Calculated properties

Crystal, Symmetry, System, Functional, Mean distance from O to 2 O neighbours (for the defect's O) [Å], Mean distance from Al to 3 O neighbours (for the defect's Al) [Å]
cubic Y2O3, "Ia-3, #206", "nearest-neighbor O_{i}–Al_{Y} pair, charge state +2, C1 symmetry", PBEsol at r2SCAN's lattice, 1.458, 1.872